Calculated properties

Calculations on Pd5Ge (C2/m) with r²SCAN yield a D(E) averaged from about 0.4 eV below to about 0.4 eV above E_F of 0.642 states/eV per atom.
With DFT-LDA, we obtain for Ag substituting for Rh in Rh2Pt9Au (P4/mmm) (1 in 4) a D(E) averaged from about 0.4 eV below to about 0.4 eV above E_F of 1.432 states/eV per atom.